First-principles data

Mg2Hg4S2TeSe3 in Cm; MACE-MPA-0 (machine-learned potential); bulk modulus B_0: 39 GPa
La4Ge3 in I-43d, neutral germanium self-interstitial (Ge_i), La-rich case, periodic cell with 28 atoms; DFT-PBEsol; formation energy: 2.6 eV